{"formula": "monoclinic ZrO2", "sg": "P21/c", "case": "N on O's site next to Ti on Zr's site, charge +2, spin 1/2, on the O site with 3 Zr at a mean 2.09 Å, about C1 symmetry, nucleus: Zr with 6 O at 2.05 to 2.27 Å and 1 N at 2.37 Å, 2.37 Å from the atom with the most spin", "xc": "HSE06", "remark": "not checked against measurements", "⁹¹Zr quadrupole coupling constant C_Q [MHz]": 30.7, "η_Q": 0.77}
{"formula": "beta-Ga2O3", "sg": "#12", "case": "Ca substitutional on Ga, Ga site with O coordination number 6 and average bond distance 2.00 Å, supercell moment 2 μB for charge +1, 1 μB for charge 0, metastable atomic arrangement for charge 0", "xc": "DD-r2SCAN", "remark": "the carrier changes its orbital on the way; the host also self-traps holes; such barriers missed their lab check, and real ones can be far lower", "nonradiative hole capture barrier in the Marcus approximation, charge state 0 before capture [eV]": 0.00}
{"formula": "5-atom Mg nucleus on a Rh(111) substrate", "case": "most stable isomer lying flat on the surface", "xc": "GGA-PBEsol", "smallest Mg-Mg separation within the cluster [Å]": 3.05, "d_min(Rh_surf) [Å]": 2.49, "total Bader charge of the cluster [e]": 5.32, "m_s of the cluster (Hirshfeld, net) [Bohr magnetons]": 0.0, "adhesion energy relative to the free cluster frozen in its supported geometry (positive = bound) [eV]": 11.79}
{"formula": "α-cristobalite SiO2(101) with 4.9 single silanols per nm²", "case": "band of the O-H stretch of weakly hydrogen-bonded OH bonded to Si (the higher in wavenumber of 2 such; one mode per cell) at the reacting site before the step In-O-H* + HfCl4 → In-O-HfCl3* + HCl (earlier: InMe3 binds at O-H and loses Me as CH4, then H2O replaces the grafted group's Me with OH, releasing CH4 (twice)), 1.6 nm² cell", "xc": "rev-vdW-DF2", "remark": "such values missed their lab check in r2SCAN+rVV10", "harmonic frequency [cm^-1]": 3626}